Crystal	Symmetry	System	Theory	Remark	Result
gaseous MoOFCl	-	name: chlorofluorooxomolybdenum	ωB97M-V//ωB97X-D3(BJ)	-	E(cation, optimized) − E(cation, neutral geometry) -0.40 eV; anion relaxation energy (E_relaxed − E_neutral geometry) -0.10 eV
beta-Ga2O3	C2/m	P on O's site, threefold (two tetrahedral Ga neighbors) O site, charge +1, P relaxed off the site, no free-carrier scattering, 1e20 defects/cm³	PBEsol (partly with r2SCAN force constants) + T-matrix and Boltzmann transport	the same calculation in r2SCAN missed its lab check on dopants that give free carriers	average defect scattering rate of 1.5 THz phonons from mass contrast alone 0.020 ns⁻¹; average defect scattering rate of 2 THz phonons from mass contrast alone 0.079 ns⁻¹; average defect scattering rate of 3 THz phonons from mass contrast alone 0.53 ns⁻¹; average defect scattering rate of 4 THz phonons from mass contrast alone 2.2 ns⁻¹; average defect scattering rate of 6 THz phonons from mass contrast alone 15 ns⁻¹